crystal & space group & functional & remark & hole Fermi surface complexity factor (HSE06) & HSE06 hole effective mass along the lightest direction [mₑ] & HSE06 hole effective mass along the heaviest direction [mₑ] & smallest HSE06-calculated vertical energy distance from the hole band to the next band near the VB edge [eV] & assured N$_{v}$*K* for holes (HSE06) & assured DOS mass m$_{d}$* for holes from HSE06 [mₑ] \\
\hline
PrCuS2 & P21/c & HSE06 hybrid DFT & without spin-orbit coupling & 1.4 & 0.30 & 1.40 & 0.04 & 1.4 & 0.75 \\
CuRhSnS$_{4}$ & Imma, No. 74 & HSE06 hybrid DFT & - & 2.6 & 0.55 & 2.15 & 0.04 & 2.0 & 1.77 \\